Simulation summary

DFT-r2SCAN predicts that charge-compensated La/Gd co-doped polar orthorhombic Hf0.5Zr0.5O2 (Pca2_1) with La on 3.12% and Gd on 3.12% of cation sites and vacancies on 1.56% of O sites (fully relaxed, one Hf15Zr15LaGdO63 SQS, uniform switching through the tetragonal P4_2/nmc structure) (remark: not checked against measurements) has a ferroelectric switching energy barrier of 54.8 meV per formula unit, a total energy change on polarization reversal with the dopant configuration frozen of 29.4 meV per formula unit and a half the switched polarization along c of 46.2 μC cm⁻².

DFT-PBEsol predicts that polar orthorhombic (Pca21) HfO2 with Ca on 6.25% of the cation sites and compensating vacancies on 3.12% of the O sites ((001) film at +2% biaxial strain, one quasi-random Hf30Ca2O62 cell, uniform polarization reversal through the tetragonal structure) (remark: not checked against measurements) has a ferroelectric switching energy barrier of 49.1 meV per formula unit, a total energy change on polarization reversal with the dopant configuration frozen of 29.9 meV per formula unit and a half the switched polarization along c of 38.7 μC cm⁻².

r2SCAN+rVV10 predicts that polar o-ZrO2 with 6.25% of the cations replaced by Ca and 3.12% of the O sites left vacant as compensation ((001) thin film, in-plane biaxial strain +2%, one Zr30Ca2O62 quasirandom supercell, homogeneous ferroelectric switching along the Pbcm path in which O²⁻ penetrates the cation planes) (remark: not checked against measurements; the polar phase is strongly distorted) has a ferroelectric switching energy barrier of 151.4 meV per formula unit, a total energy change on polarization reversal with the dopant configuration frozen of 4.3 meV per formula unit and a half the switched polarization along c of 75.1 μC cm⁻².

r2SCAN+rVV10 gives GaN (wurtzite), Li content 4.17% and Nb content 4.17% of cation sites (cell relaxed to zero stress, single Ga44Li2Nb2N48 SQS, lowest-energy polarization inversion path found with no imposed uniformity, 48 f.u.) (remark: not checked against measurements) a ferroelectric switching energy barrier of 111.6 meV per formula unit.